Computed values

PBE run on Na2ZnHfO4 (C2/m) finished: theoretical width of the largest electronic gap close to EF = 3.079 eV, theoretical HOMO-LUMO gap = 3.079 eV
HSE06@PBE run on triclinic Pb5SnS4Se2 (P-1) finished: theoretical width of the largest electronic gap close to EF = 0.641 eV, theoretical HOMO-LUMO gap = 0.641 eV
PBEsol run on tetragonal Ru2HgSi (P4/mmm), neutral vacant ruthenium site (VRu), vs. pure elements, 32 atoms/cell finished: defect formation energy = 0.70 eV
PET-OMAD-S (machine-learned potential) run on monoclinic LaScGe2Si2 (P2) finished: highest Γ-point phonon frequency of the simulation cell = 402.1 cm-1
PBE run on rhombohedral PtTe (R-3m), neutral vacant platinum site (VPt), 28-atom cell, Pt-rich growth conditions (remark: doubtful: it includes the strain energy of another functional's geometry) finished: defect formation energy = 1.36 eV
PBE run on tetragonal FeGa3 (P42/mnm), (001) face, 9.7 Å thick (remark: doubtful) finished: work function φ = 4.49 eV
LDA run on Sb3GaSe4Te2, neutral vacant antimony site (VSb) (site 1 of 3) in a sheet, supercell size: 20 atoms (remark: doubtful) finished: work function φ = 5.29 eV
PBEsol run on trigonal Cd4Zn2S3Se3 (P3m1), neutral vacant selenium site (VSe) (next to 4 Cd), supercell size: 36 atoms finished: average outward displacement of the defect's nearest neighbors = -0.532 Å, maximum host-atom displacement = 0.562 Å